crystal; space group; system; theory; volume [Å³/atom]
KRbH2F4; I422; at a pressure of 4 GPa; DFT (r2SCAN); 13.0
In7N2P4As; R3m; uniaxially strained by -0.75% along [11-20]; DFT (PBEsol); 22.7